Simulation summary

Compound & Symmetry & Case & Functional & Remark & Result \\
\hline
titanium oxide (TiO2) & P42/mnm & rutile-type, (110)[001] shear, all other stress components relaxed & r2SCAN meta-GGA & past the first instability in r2SCAN & relative volume change at 3.5% shear strain 0.0 %; relative volume change at 7% shear strain 0.1 %; relative volume change at 10.5% shear strain 0.3 %; relative volume change at 14% shear strain 0.5 %; relative volume change at 17.5% shear strain 0.8 %; relative volume change at 21% shear strain 1.1 % \\
nickel germanide (NiGe) & Pnma & MnP structure with b < a < c, under uniaxial tensile stress in the [100] direction & r2SCAN meta-GGA & - & volume change at 15% tensile strain 1.7 %; volume change at 17.5% tensile strain 1.9 %; volume change at 20% tensile strain 2.2 %; volume change at 22.5% tensile strain 2.4 %; volume change at 24% tensile strain 2.5 %; volume change at 25% tensile strain 2.6 % \\
tungsten carbide (WC) & P-6m2 & structure type WC, equal biaxial tensile strain parallel to (11-20), stress-free along the normal & r2SCAN meta-GGA & - & volume strain εV at 0.8% in-plane biaxial strain 1.2 %; volume strain εV at 2% in-plane biaxial strain 3.0 %; volume strain εV at 4% in-plane biaxial strain 6.2 %; volume strain εV at 6% in-plane biaxial strain 9.5 %; volume strain εV at 8% in-plane biaxial strain 13.0 %; volume strain εV at 10% in-plane biaxial strain 16.6 % \\
titanium silicide (TiSi2) & Cmcm & C49 structure with a < c < b, shear stress on (010) along [100] only, all other components zero & r2SCAN meta-GGA & past the first instability in r2SCAN & relative volume change at 21% shear strain 4.9 %; relative volume change at 22.8% shear strain 5.5 %; relative volume change at 24.5% shear strain 6.0 % \\
Co & P63/mmc & in tension along [2-1-13], other stresses relaxed & DFT (PBEsol) & past the first instability in PBEsol & volume change at 8.8% tensile strain 3.8 %; volume change at 10% tensile strain 4.2 %; volume change at 10.6% tensile strain 4.3 %; volume change at 11.2% tensile strain 4.4 %; volume change at 11.9% tensile strain 4.5 %; volume change at 12.5% tensile strain 4.4 % \\
indium phosphide (InP) & F-43m & ordered alloy with Be substituting for 1 of 8 In atoms, In7BeP8 (F-43m), uncharged cell, stretched in the [111] direction with all other strains free to relax & r2SCAN meta-GGA & - & volume change at 12.5% tensile strain 7.3 %; volume change at 15% tensile strain 9.2 %; volume change at 17.5% tensile strain 11.3 %; volume change at 18.9% tensile strain 12.6 %; volume change at 19.5% tensile strain 13.3 %; volume change at 20% tensile strain 13.8 % \\
hafnium oxide (HfO2) & Pca21 & polar orthorhombic, axes b < c < a, uniaxial tension along [010], other stresses relaxed & r2SCAN meta-GGA & - & volume change at 1% tensile strain 0.4 %; volume change at 2.5% tensile strain 1.1 %; volume change at 5% tensile strain 2.3 %; volume change at 7.5% tensile strain 3.4 %; volume change at 10% tensile strain 4.4 %; volume change at 12.5% tensile strain 5.4 % \\
Cu & Fm-3m & ordered alloy with Cr substituting for 1 of 16 Cu atoms, neutral Cu15Cr cell with Im-3m symmetry, [110] tension, lateral contraction and shears free to relax & r2SCAN meta-GGA & - & volume change at 8.8% tensile strain 1.6 %; volume change at 10% tensile strain 1.5 % \\
sodium chloride (NaCl) & Fm-3m & under uniaxial tension along [110], all other stress components relaxed & r2SCAN meta-GGA & - & volume change at 15% tensile strain 8.1 %; volume change at 17.5% tensile strain 9.5 %; volume change at 18.1% tensile strain 10.0 %; volume change at 18.8% tensile strain 10.4 %; volume change at 20% tensile strain 11.3 % \\
Fe & Im-3m & in tension along [110], other stresses relaxed & DFT (PBEsol) & past the first instability in PBEsol & volume change at 30% tensile strain 20.9 %; volume change at 32.5% tensile strain 22.9 %; volume change at 35% tensile strain 24.9 %; volume change at 37.5% tensile strain 27.0 %; volume change at 40% tensile strain 29.0 % \\
Zr-Al compound ZrAl3 & I4/mmm & D0₂₃, [001] tension, lattice free to relax in all other stress components & r2SCAN meta-GGA & past the first instability in r2SCAN & volume change at 15% tensile strain 11.5 %; volume change at 17.5% tensile strain 13.0 %; volume change at 20% tensile strain 14.6 %; volume change at 22.5% tensile strain 15.1 % \\
CdTe & F-43m & in shear on (110) along [1-10], other stresses relaxed & r2SCAN meta-GGA & - & relative volume change at 1.4% shear strain 0.0 %; relative volume change at 3.5% shear strain 0.0 %; relative volume change at 7% shear strain -0.1 %; relative volume change at 10.5% shear strain -0.3 %; relative volume change at 14% shear strain -0.6 %; relative volume change at 17.5% shear strain -1.0 % \\
gallium antimonide (GaSb) & F-43m & pure shear stress on the (110) plane in the [1-10] direction & r2SCAN meta-GGA & - & relative volume change at 1.4% shear strain 0.0 %; relative volume change at 3.5% shear strain 0.0 %; relative volume change at 7% shear strain -0.1 %; relative volume change at 10.5% shear strain -0.2 %; relative volume change at 14% shear strain -0.3 %; relative volume change at 17.5% shear strain -0.5 % \\
Si3N4 & P31c & α-Si3N4-type structure, pulled along [0001], all other stress components zero & r2SCAN meta-GGA & - & volume change at 1% tensile strain 0.6 %; volume change at 2.5% tensile strain 1.4 %; volume change at 5% tensile strain 2.7 %; volume change at 7.5% tensile strain 4.0 %; volume change at 10% tensile strain 5.3 %; volume change at 12.5% tensile strain 6.6 % \\
zinc sulfide (ZnS) & F-43m & pure shear stress on the (111) plane in the [11-2] direction & r2SCAN meta-GGA & - & relative volume change at 42% shear strain -5.3 %; relative volume change at 45.5% shear strain -6.0 %; relative volume change at 49% shear strain -6.8 %; relative volume change at 52.5% shear strain -7.7 %; relative volume change at 56% shear strain -8.6 %; relative volume change at 59.5% shear strain -10.0 % \\
HfS2 & P-3m1 & 1T polytype, in shear on (0001) along [-1100], other stresses relaxed & r2SCAN+rVV10 & the indices depend on the axes' setting, which may be turned 180° about c from the usual one & relative volume change at 17.5% shear strain 5.5 % \\
potassium tantalum oxide (KTaO3) & Pm-3m & cubic perovskite, [100] uniaxial-stress tensile loading, transverse and shear stresses relaxed & r2SCAN meta-GGA & past the first instability in r2SCAN & volume change at 15% tensile strain 11.1 %; volume change at 17.5% tensile strain 13.1 %; volume change at 20% tensile strain 15.0 %; volume change at 22.5% tensile strain 17.1 %; volume change at 25% tensile strain 19.1 %; volume change at 27.5% tensile strain 21.2 % \\
BAs & F-43m & relaxed shear on the (111) plane in the [11-2] direction at a fixed hydrostatic pressure of −2 GPa, stress and strain measured from equilibrium at that pressure & r2SCAN meta-GGA & - & relative volume change at 42% shear strain -1.5 %; relative volume change at 45.5% shear strain -1.5 % \\